Computed values

crystal & system & method & remark & result \\
\hline
ferroelectric orthorhombic hafnia & $\mathrm{La_{Hf}}$–$\mathrm{H_{i}}$ complex, charge +1, spin 1/2, about C1 symmetry, nucleus: La with 8 O at 2.25 to 2.91 Å and 1 H at 2.87 Å, part of the defect, 2.3 Å from the atom with the most spin & PBEsol on HSE06 geometries & a lower, rearranged state exists; the electron may be partly the host's own; the isotropic part lacks core polarization & isotropic HFCC for lanthanum-139 58.4 MHz; ¹³⁹La dipolar hyperfine term A$_{dip}$ (A∥ = A$_{iso}$ + 2A_dip) 56.0 MHz \\
α-cristobalite SiO2(101) with 4.9 single silanols per nm² & reaction O-BF2* + H2O → O-BF(OH)* + HF (co-reactant's ligand exchange; following O-H* + BF3 → O-BF2* + HF; the grafted B is bonded to one O of the surface), 1.63 nm² cell & transition-state theory on HSE06-D3(BJ)//r²SCAN+rVV10 & r2SCAN+rVV10 missed its lab check on barriers; the products lie above the transition state & log10 surface reaction rate constant (s⁻¹, from the adsorbed state, 300 °C) 6.1; log10 surface reaction rate constant (s⁻¹, from the adsorbed state, 400 °C) 7.1 \\